Calculated properties

| formula | system | method | remark | result |
|---|---|---|---|---|
| reduced-density amorphous InGaZnO₄ (ρ = 5.24 g cm⁻³) | O atom (bonded to 2 In and 2 Zn; 3.00 Å from the defect) at interstitial H (charge -1; as H on metal; nearest metals Zn at 1.6 Å, Zn at 2.6 Å, Ga at 2.7 Å, Zn at 3.1 Å and In at 3.1 Å) | HSE06 on r²SCAN geometries | such values missed their lab check; a learned potential made the glass; usually not the lowest form at this charge | NQCC C_Q for ¹⁷O -2.48 MHz |
| amorphous In-Ga-Zn-O (In:Ga:Zn = 4:2:3) | O atom (bonded to 1 In, 2 Ga and 1 Zn; 3.55 Å from the defect) at interstitial H (charge -1; as H on metal; nearest metals In at 1.8 Å, In at 2.0 Å, Ga at 2.8 Å, Zn at 3.3 Å and Zn at 3.4 Å) | r2SCAN | such values missed their lab check; a learned potential made the glass; usually not the lowest form at this charge; includes a lasting rearrangement of the glass | NQCC C_Q for ¹⁷O 1.75 MHz; quadrupolar asymmetry parameter ηQ 0.49 |
| amorphous In-Ga-Zn-O (In:Ga:Zn = 1:3:6) | O atom (bonded to 3 Ga and 1 Zn; 3.14 Å from the defect) at an O vacancy holding one H (charge +1; as H on metal; the missing O was bonded to 1 Ga and 3 Zn; nearest metals Zn at 1.8 Å, Zn at 1.9 Å, Zn at 2.3 Å, Ga at 2.8 Å and Zn at 3.3 Å) | LAK on r²SCAN geometries | such values missed their lab check; a learned potential made the glass | NQCC C_Q for ¹⁷O 1.56 MHz |
| amorphous In-Ga-Zn-O (In:Ga:Zn = 5:1:3) | O atom (bonded to 2 In, 1 Ga and 1 Zn; 3.29 Å from the defect) at an O vacancy (charge 0; the missing O was bonded to 2 In, 1 Ga and 1 Zn; nearest metals Ga at 1.7 Å, Zn at 1.7 Å, In at 2.5 Å, In at 3.0 Å and Ga at 3.5 Å) | r2SCAN | such values missed their lab check; a learned potential made the glass | NQCC C_Q for ¹⁷O -2.95 MHz; quadrupolar asymmetry parameter ηQ 0.63 |
| amorphous In-Zn oxide (In:Zn = 1:5) | O atom (bonded to 1 In and 3 Zn; 3.75 Å from the defect) at interstitial H (charge -1; as a hydroxyl; nearest metals Zn at 2.3 Å, Zn at 2.3 Å, Zn at 2.6 Å, Zn at 2.7 Å and Zn at 2.9 Å) | HSE06 on r²SCAN geometries | such values missed their lab check; a learned potential made the glass; it may ionize in a larger cell; metals trap two of the electrons, and in HSE06 such forms are almost never as stable as charge +1 | NQCC C_Q for ¹⁷O -2.08 MHz |
| amorphous In-Ga-Zn oxide (In:Ga:Zn = 1:1:4) | O atom (of a hydroxyl; neighbours Zn at 1.99 Å (which has 4 O), Zn at 2.03 Å (5 O); H at 0.969 Å; 0.97 Å from the defect) at interstitial H (charge -1; as a hydroxyl; nearest metals Zn at 2.4 Å, Zn at 2.4 Å, Ga at 3.1 Å, In at 3.4 Å and Ga at 3.4 Å) | r2SCAN | such values missed their lab check; a learned potential made the glass; metals trap two of the electrons, and in HSE06 such forms are almost never as stable as charge +1; the sign means little, as η is near 1 | NQCC C_Q for ¹⁷O 6.74 MHz; quadrupolar asymmetry parameter ηQ 0.91 |
| amorphous In-Ga-Zn-O (In:Ga:Zn = 3:1:1) | O atom (bonded to 3 In and 1 Ga at 1.86 to 2.60 Å), defect-free, quenched sample 3 | r2SCAN | such values missed their lab check; a learned potential made the glass | NQCC C_Q for ¹⁷O -3.72 MHz; quadrupolar asymmetry parameter ηQ 0.83 |
| indium zinc oxide (amorphous, 1 In per 1 Zn) | O atom (bonded to 4 In; 3.80 Å from the defect) at interstitial H (charge +1; as a hydroxyl; nearest metals Zn at 2.4 Å, In at 2.5 Å, Zn at 2.6 Å, In at 2.6 Å and In at 2.7 Å) | LAK on r²SCAN geometries | such values missed their lab check; a learned potential made the glass | NQCC C_Q for ¹⁷O 1.40 MHz |
| amorphous In-Ga-Zn oxide (In:Ga:Zn = 1:3:2) | O atom (bonded to 1 In, 1 Ga and 2 Zn at 1.85 to 2.15 Å), defect-free, quenched sample 2 | r²SCAN with semicore states | such values missed their lab check; a learned potential made the glass | NQCC C_Q for ¹⁷O 1.83 MHz |
| amorphous form of Ga₂O₃ | O atom (bonded to 3 Ga; 3.65 Å from the defect) at interstitial H (charge -1; as H on metal; nearest metals Ga at 1.7 Å, Ga at 1.8 Å, Ga at 2.6 Å, Ga at 3.2 Å and Ga at 3.4 Å) | r2SCAN | such values missed their lab check; a learned potential made the glass; usually not the lowest form at this charge | NQCC C_Q for ¹⁷O 3.92 MHz; quadrupolar asymmetry parameter ηQ 0.40 |
| amorphous In-Ga-Zn-O (In:Ga:Zn = 4:1:1) | O atom (bonded to 2 In and 2 Zn at 1.92 to 2.40 Å), defect-free, quenched sample 2 | LAK on r²SCAN geometries | such values missed their lab check; a learned potential made the glass | NQCC C_Q for ¹⁷O 2.96 MHz |
| amorphous In-Ga-Zn-O (In:Ga:Zn = 2:1:1) | O atom (bonded to 4 In; 2.96 Å from the defect) at interstitial H (charge -1; as a hydroxyl; nearest metals Ga at 2.4 Å, In at 2.7 Å, In at 2.7 Å, In at 2.8 Å and In at 2.8 Å) | LAK on r²SCAN geometries | such values missed their lab check; a learned potential made the glass; metals trap two of the electrons, and in HSE06 such forms are almost never as stable as charge +1 | NQCC C_Q for ¹⁷O 1.91 MHz |